First-principles data

Formula; Symmetry; Case; Functional; Remark; Result
rearranged form of amorphous HfO2 with F, after replacing 2.5 O per nm² by 2 F each; -; reaction O(surface) + 2 HF(g) → 2 F(surface) + H2O(g), 1.20 nm² cell; HSE06//r2SCAN+rVV10; "not checked against measurements; a rebuilt layer, which a real surface needn't reach; one patch of a glass that a learned potential made; the slab may be too thin"; mean energy of reaction for raising the coverage from 1.7 per nm² to this value -1.28 eV
orthorhombic Sb2Se3; -; Cr interstitial; DD-RSH-CAM; this charge state isn't settled; "d_min(Cr–Se), q = +3 2.52 Å; d_min(Cr–Se), q = +2 2.52 Å; d_min(Cr–Se), q = 0 2.50 Å; d_min(Cr–Se), q = -2 2.54 Å; d_min(Cr–Se), q = -4 2.49 Å"
isolated-molecule (gas-phase) reaction Al(CH3CH(CH3)O)(CH3)(NH2) + NH3 → Al(CH3CH(CH3)O)(NH2)2 + CH4; -; -; transition-state theory with Eckart tunneling on CCSD(T)//ωB97X-D3(BJ); the same calculation in ωB97M-V missed its lab check on rates; "log₁₀[k_∞(100 °C)/(cm³ molec⁻¹ s⁻¹)] -19.5; log₁₀[k_∞(200 °C)/(cm³ molec⁻¹ s⁻¹)] -18.3; log₁₀[k_∞(300 °C)/(cm³ molec⁻¹ s⁻¹)] -17.4; log₁₀[k_∞(400 °C)/(cm³ molec⁻¹ s⁻¹)] -16.7"
CH2CHCHCH2-precovered Ru(0001) (2.0 CH2CHCHCH2 per nm²) with adsorbed HCHO; -; 1.02 nm² surface supercell; optB88-vdW//rev-vdW-DF2; the same calculation in rev-vdW-DF2 missed its lab check on clean surfaces; "surface binding energy of the adsorbate, E_b (negative if bound) -1.47 eV; change in adsorption energy relative to the clean surface (positive = weaker binding) -0.11 eV"
cubic In2O3; -; As substituting for O, net spin moment: 1 μB for charge +2, 0 μB for charge +1; DD-r2SCAN; "it has rearranged away from the named sites; one charge is never the lowest (negative U); the host also self-traps holes; such values missed their lab check"; "vertical photoluminescence energy for hole capture at charge +1 1.19 eV; vertical optical transition energy for hole ionization at q = +2 2.85 eV"
orthorhombic antipolar Hf0.5Zr0.5O2 (space group No. 61, Pbca) containing strontium on 6.25% of its cation sites and charge-balancing oxygen vacancies on 3.12% of its O sites; -; film constrained in plane to the (111) net of the polar phase, biaxially strained by 0%, own lowest-energy orientation, alloy modeled by one Hf15Zr15Sr2O62 SQS; HSE06 on r2SCAN+rVV10 geometries; not checked against measurements; energy above the polar Pca2_1 film -16.9 meV per formula unit
reaction of aqueous HF2⁻ and NH4⁺ with Si(SiH3)2(OH)-H that breaks its Si-H bond (a cluster representing silicon); -; with 3 extra water molecules treated explicitly, 1 mol L⁻¹ preassembled etchant, via an associative pathway; ωB97M-V/SMD//B3LYP-D4; this method missed its lab check; "free energy of the pre-reaction complex with respect to the isolated reactants at 25 °C 25.8 kJ/mol; ΔG‡(TS1) relative to separated reactants (Si–F formation + 2 H transfers, 25 °C) 59.4 kJ/mol; Gibbs free energy change for forming the intermediate adduct from the separated reactants at 25 °C 37.5 kJ/mol; Gibbs energy change from the separated reactants to transition state 2 (Si–H bond scission accompanied by hydrogen transfer) at 25 °C 72.3 kJ/mol; relative Gibbs energy of the post-reaction complex (25 °C, separated reactants as zero) -62.2 kJ/mol"
α-Al2O3; -; Au substituting for Al, net spin moment: 1 μB for charge +1, 2 μB for charge 0; HSE06; such values missed their lab check; "free-to-bound emission linewidth at 0 K (electron capture in charge state +1) 0.76 eV; emission linewidth at 0 K for hole capture by the 0 charge state 0.67 eV"
ferroelectric Pca2_1 Hf0.5Zr0.5O2(001) film sandwiched between N-terminated HfN(111) electrodes under short-circuit conditions; -; 8 cation layers, ordered alloy, rock-salt HfN strained to match the film, abrupt interfaces, single domain, polarization referenced to cubic fluorite; r2SCAN+rVV10; "the same calculation in HSE06 missed its lab check; the electrode is strained by up to 5.3%; an electrode reconstructed; sensitive to spin"; "conduction-band offset from the electrode Fermi level (P away from the interface) 1.30 eV; n-type SBH (polarization into the interface) 0.55 eV; φ_Bp at the interface where P points from the electrode into the film 3.27 eV; p-type Schottky barrier with polarisation pointing towards the interface 4.02 eV"
Ru1 Si1; Pm-3m; (110) equi-biaxial tensile straining with free Poisson relaxation perpendicular to the plane; r²SCAN; "run without spin, though a magnetic state lies lower at the highest stress; past the first instability in r2SCAN"; "volumetric strain under a biaxial strain of 6% 6.8 %; volumetric strain under a biaxial strain of 8% 9.0 %; volumetric strain under a biaxial strain of 10% 11.0 %; volumetric strain under a biaxial strain of 12% 12.9 %; volumetric strain under a biaxial strain of 14% 14.3 %"
the second intermediate in the aqueous cleavage of the Si-N bond of Si(NHSiH3)F2-NHSiH3 (a cluster model of silicon nitride) by H2PO4⁻; -; "3 further explicit waters, etchant at 1 mol/L, associative path; at this point: adduct"; B3LYP-D4/C-PCM; -; "distance between the central Si and the leaving N 1.977 Å; d(Si–O) of the new bond 1.669 Å; angle between the newly formed bond and the leaving-group bond 85 deg"
wurtzite ZnO; P6_3mc; complex of N substituting for O and Li substituting for Zn, charge -1, spin 1/2, about C3v symmetry, nucleus: Zn with 1 N at 1.93 Å and 3 O at 1.98 to 2.02 Å, 1.93 Å from the atom with the most spin, mean of 3 alike; PBEsol on HSE06 geometries; -; "quadrupole coupling constant of ⁶⁷Zn -17.2 MHz; spin-up minus spin-down electron count in the atom's Voronoi cell 0.022 electrons"
SiO2 in a low-density amorphous state; -; reaction Si-O + H2 → Si-H + H-O of one molecule with one Si-O bond, at one Si–O–Si linkage of 134°, 1.64 Å breaking bond selected for a low-energy final state, target Si bonded to 4 O, leaving O to 2 Si; r2SCAN+rVV10; "not checked against measurements; the glass is a bond-switching model"; energy of the pre-reaction complex relative to the gas-phase molecule and the bare glass -0.10 eV
OH on the (0001) face of β-Si3N4 with surface densities of 6.0 nm⁻² Cl and 6.0 nm⁻² NH; -; undissociated, 0.67 molecules/nm²; RPBE-D3//r2SCAN+rVV10; "not checked against measurements; at best metastable, as a reacted form is lower in r2SCAN+rVV10"; adsorption energy, negative when adsorption is favourable -0.34 eV
Hf1 N1; Fm-3m; V_N–I complex, I coordination: 6 Hf + 12 N, vacancy E_f included, I ref.: HI with H2 evolved, N ref.: pure element; r²SCAN; "not checked against measurements; the small cell strains the trapped impurity, raising its energy"; "energy of solution ΔE_sol (ZPE not included) 11.89 eV; ZPE-corrected solution energy 11.93 eV"
amorphous form of InGaZnO4; -; "O atom (bonded to 2 In, 1 Ga and 1 Zn; 3.65 Å from the defect) at an O vacancy holding one H (charge -1; as H on metal; the missing O was bonded to 1 In, 1 Ga and 1 Zn; nearest metals Ga at 1.7 Å, Zn at 1.7 Å, In at 2.4 Å, Ga at 2.6 Å and In at 2.9 Å)"; r²SCAN; "not checked against measurements; a learned potential made the glass; it may ionize in a larger cell; metals trap two of the electrons, and in HSE06 such forms are almost never as stable as charge +1; without the cell's charged background, about 0.2 eV higher per unit of positive charge; with the core hole its sign may differ"; "O 1s BE shift (initial state only) vs. mean O BE of the defect-free film -0.11 eV; O 1s binding energy shift in the initial-state approximation, relative to the same atom without the defect -0.16 eV"
a free-standing (001) film of 6 cation layers cut from polar orthorhombic (Pca21) Hf0.5Zr0.5O2; -; polar axis c, Hf and Zr in alternate planes, 1×2 cell, with 2 × (OH⁻ added on the positive face and H⁺ added on the negative face), doped with 1 Ca for Hf and 1 O vacancy per 53 Å² cell, dopants in the middle layers; one-shot HSE06 on r2SCAN+rVV10 orbitals and geometries; "not checked against measurements; includes a rearrangement of a face"; solution energy per Ca, taking up rock-salt CaO and giving off monoclinic HfO2 -0.197 eV per Ca
free-standing (111) slab of monoclinic (P21/c) Hf0.5Zr0.5O2 with 6 cation layers; -; Hf and Zr in alternate planes, bare, doped with 2 N for O and 1 O vacancy per 49 Å² cell, dopants in the middle layers; r2SCAN+rVV10; not checked against measurements; "average number of cations coordinated to N 4; average nearest-neighbor bond length of N 2.155 Å; avg. N partial charge (Bader) -1.71 e; shortest distance from O vacancy to N 2.23 Å; minimum distance between nitrogen atoms 3.80 Å; average change in bond vectors far from the dopants 0.04 Å"
Si-substituted cubic SrTiO3 (Pm-3m) ([Si] = 2.1×10²¹ cm⁻³, 12.5% of Ti sites); -; neutral dopants arranged periodically, cell fixed to the undoped r2SCAN cell; r²SCAN; not checked against measurements; "mean stress-free linear lattice strain -0.745 %; linear lattice strain per unit dopant concentration -3.56 Å^3; calculated energy gap change attributable purely to doping-induced lattice strain 0.050 eV"
O interstitial near the amorphous Al2O3/amorphous SiO2 interface; -; at a depth of 4.7 Å in amorphous Al2O3 from interface 1, bonded to 2 Al + 1 O for q = +1 and to 3 Al for q = -2; HSE06; one site in one model; "net spin magnetic moment in charge state 0 0.00 μB; O–O bond length, the shortest bond of the O atom, in charge state 0 1.423 Å; Q(O) from IAO analysis, charge state 0 -0.43 e"
gaseous B(NH2)2; -; name: diamidoboron; binary-encounter-Bethe (BEB) theory on G0W0 levels//ωB97X-D3(BJ); not checked against measurements; "total electron impact ionisation cross-section at 8 eV 0.0166 Å²; total electron impact ionisation cross-section at 10 eV 0.306 Å²; total electron impact ionisation cross-section at 12 eV 0.795 Å²; total electron impact ionisation cross-section at 15 eV 1.66 Å²; total electron impact ionisation cross-section at 20 eV 3.16 Å²; total electron impact ionisation cross-section at 30 eV 5.45 Å²"
cubic SrTiO3 (Pm-3m) with Zr on 6.25% of the Ti sites (1.0×10²¹ cm⁻³); -; periodic array of neutral dopants, at the undoped r2SCAN lattice, no spin-orbit coupling; HSE06 on r2SCAN geometries; "this method missed its lab check; forms that distort the whole host were lower"; calculated doping-induced change in the separation of the host-like conduction and valence band edges 0.073 eV
HfO2:(La,H) in the polar Pca2₁ phase, 3.12% cation-site La and 1.56% anion-site H; -; σ = 0, single SQS configuration, Hf31LaO63H; HSE06 on r2SCAN+rVV10 geometries; not checked against measurements; calculated band gap (counting any defect levels) 5.87 eV
rutile GeO2; P4_2/mnm; Tc substituting for Ge, charge -1, spin 1, about D2h symmetry, nucleus: Ge with 6 O at 1.85 to 1.93 Å, 3.42 Å from the atom with the most spin, mean of 4 alike; HSE06; -; "⁷³Ge quadrupolar coupling constant 11.1 MHz; EFG asymmetry (V_xx − V_yy)/V_zz 0.64; spin-up minus spin-down electron count in the atom's Voronoi cell -0.001 electrons; site-projected net spin of s character (PAW sphere) -0.001 electrons"
free-standing (001) slab of monoclinic (P21/c) ZrO2 with 2 cation layers; -; 2 H2O adsorbed on each surface per 27 Å² cell; r2SCAN+rVV10; "this method missed its lab check; the bare film is only metastable"; adsorption energy per H2O relative to the bare film (negative if favorable) -1.746 eV
the second transition state in the aqueous cleavage of the Si-O bond of Si(GeH3)3-OH (a cluster model of SiGe) by acid hydrolysis with H3O⁺; -; "3 further explicit waters, etchant at 1 mol/L, associative path; at this point: Si-O breaks and H transfer"; B3LYP-D4/C-PCM; -; "distance between the central Si and the leaving O 2.468 Å; imaginary frequency (absolute value) 54 cm-1"
reaction Ir(EtCp)(chd)* → Ir(EtCp)* + chd* on Ir(111) precovered with 3.7 NH per nm²; -; 1.61 nm² cell, chd: 1,3-cyclohexadiene; harmonic transition-state theory on rev-vdW-DF2; "this method missed its lab check on clean surfaces' barriers; the layer has a lower arrangement that the search missed; the search may have missed a lower arrangement of the layer; DFT didn't follow the whole path; may be too fast, as any rise to the separated fragments isn't counted"; "log10 k_fwd (s⁻¹) at 200 °C -2.6; log10 k_fwd (s⁻¹) at 300 °C 0.3; log10 k_fwd (s⁻¹) at 400 °C 2.3; log10 of the reactive uptake coefficient at 300 °C, excluding site blocking by the layer -9.8"
•N≡Ga3 dangling bond with an added H, near the interface of HfO2 on GaN(0001); -; 1.3 Å deep in GaN, interface 2, N-face (000-1) GaN/HfO2; HISS; "one site in one model; the defect moves or rebonds away from this site; a lower structure may be missing; not checked against measurements"; binding energy of H in the p-type limit (E_F at the GaN VBM, free-atom reference, positive if bound) 3.00 eV
diffusive transport of germanium in the bulk of rhodium; -; -; r²SCAN; this method missed its lab check; "energy penalty for substitutional occupancy by Ge relative to its most stable state there 0.00 eV; E(Ge_Rh + V_Rh pair) − E(most stable Ge state there) 1.60 eV"
amorphous La2Si2O7; -; one H2 molecule, at one cell's bottleneck, in a ring of 2 La, 4 Si and 6 O atoms, centred 1.79 Å from the nearest atom of the undisturbed glass, closest contact H to O 2.05 Å; rev-vdW-DF2 on r2SCAN+rVV10 geometries; "not checked against measurements; a learned potential made the glass; bonds of the glass change"; "activation energy for permeation, from the gas phase to the top of the easiest path through the glass 0.74 eV; diffusion activation energy E_D (maximum along the most favourable pathway through the glass, measured from the most stable site) 0.77 eV"
single H-for-Ni substitution in the outermost atomic layer of the Ni-terminated (100) facet of δ-Ni2Si; -; b < a < c, H relaxed to the side of the vacancy, includes forming the vacancy; BEEF-vdW on rescaled rev-vdW-DF2 geometries; "the same calculation in rev-vdW-DF2 missed its lab check on pure metals; the clean slab may be magnetic"; substitutional formation energy of H on the Ni site relative to ½ H2(g) and ferromagnetic bulk Ni 0.50 eV
a Ga vacancy near the interface of Al2SiO5 on GaN(0001); -; 4.1 Å into the GaN from interface 2, the N face, (000-1), of GaN against Al2SiO5, at a site bonded to 4 N; HSE06; "one site in one model; the defect moves or rebonds away from this site; this method missed its lab check"; A_iso(14N) of the atom with the highest spin population, q = +2 55.4 MHz